Simulation summary

NiPtS₂Br₂ (#164)
functional: r2SCAN+rVV10
remark: the magnetic order is undecided
largest local moment: 1.52 Bohr magnetons
μ_0M_s: 0.06 T
energy gain of the FM state over the most stable alternative spin configuration: -3 meV per magnetic atom

NiCmO₃ (#62)
functional: DFT (r2SCAN)
remark: the magnetic order is undecided
largest local moment: 6.36 Bohr magnetons
μ_0M_s: 1.69 T
magnitude of the spin polarization at the Fermi level: 100 %
energy gain of the FM state over the most stable alternative spin configuration: 0.0 meV per magnetic atom

TiNiSb (F-43m)
functional: r2SCAN+rVV10
largest local moment: 0.41 Bohr magnetons
μ_0M_s: 0.00 T
magnitude of the spin polarization at the Fermi level: 0.00 %
energy gain of the FM state over the most stable alternative spin configuration: -7 meV per magnetic atom

Ni₃In₂SbO₈ (#166)
functional: DFT (r2SCAN)
remark: the magnetic order is undecided
largest local moment: 1.61 Bohr magnetons
μ_0M_s: 0.40 T
magnitude of the spin polarization at the Fermi level: 62 %
energy gain of the FM state over the most stable alternative spin configuration: 0.0 meV per magnetic atom

KRuO₃ (#221)
functional: r2SCAN+U
largest local moment: 1.36 Bohr magnetons
μ_0M_s: 0.00 T
energy gain of the FM state over the most stable alternative spin configuration: -202 meV per magnetic atom

güggenite (Cu₂MgO₃)
functional: r2SCAN+U+rVV10
largest local moment: 0.64 Bohr magnetons
μ_0M_s: 0.00 T
energy gain of the FM state over the most stable alternative spin configuration: -86 meV per magnetic atom
experiment: ordered moment 0.32 μB (for Cu)

Ni₃Mo₅Si₆N₁₂F₁₂ (#6)
functional: r2SCAN+rVV10
remark: the magnetic order is undecided
largest local moment: 1.70 Bohr magnetons
μ_0M_s: 0.00 T
energy gain of the FM state over the most stable alternative spin configuration: -44 meV per magnetic atom

CoReN₂ (#194)
functional: DFT (r2SCAN)
largest local moment: 1.88 Bohr magnetons
μ_0M_s: 0.00 T
magnitude of the spin polarization at the Fermi level: 0.00 %
energy gain of the FM state over the most stable alternative spin configuration: -61 meV per magnetic atom

Fe2Ga (I4/mmm)
functional: DFT (r2SCAN)
largest local moment: 2.66 Bohr magnetons
μ_0M_s: 1.57 T
magnitude of the spin polarization at the Fermi level: 2 %
energy gain of the FM state over the most stable alternative spin configuration: 75 meV per magnetic atom

TcCo3Si4 (R3)
functional: DFT (r2SCAN)
largest local moment: 0.75 Bohr magnetons
μ_0M_s: 0.25 T
magnitude of the spin polarization at the Fermi level: 55 %
energy gain of the FM state over the most stable alternative spin configuration: 13.8 meV per magnetic atom

Ag₂BiNi₂V₂O₈(AsO₄) (#15)
functional: r2SCAN+U
remark: the magnetic order is undecided
largest local moment: 1.71 Bohr magnetons
μ_0M_s: 0.18 T
energy gain of the FM state over the most stable alternative spin configuration: 0.0 meV per magnetic atom

FeGa2Al (P42/mnm)
functional: DFT (r2SCAN)
largest local moment: 0.59 Bohr magnetons
μ_0M_s: 0.00 T
energy gain of the FM state over the most stable alternative spin configuration: -2 meV per magnetic atom

Ni₂FeO₄ (#74)
functional: DFT (r2SCAN)
largest local moment: 3.77 Bohr magnetons
μ_0M_s: 0.67 T
magnitude of the spin polarization at the Fermi level: 100 %
energy gain of the FM state over the most stable alternative spin configuration: -194 meV per magnetic atom

TlFeOF₂ (#123)
functional: r2SCAN+U
largest local moment: 3.84 Bohr magnetons
μ_0M_s: 0.00 T
energy gain of the FM state over the most stable alternative spin configuration: -182 meV per magnetic atom

Ac₂Cu₂O₅ (#55)
functional: r2SCAN+U
largest local moment: 0.64 Bohr magnetons
μ_0M_s: 0.00 T

Co₃Ir (#194)
functional: OFR2
largest local moment: 1.56 Bohr magnetons
μ_0M_s: 1.27 T
magnitude of the spin polarization at the Fermi level: 0.00 %
energy gain of the FM state over the most stable alternative spin configuration: 17 meV per magnetic atom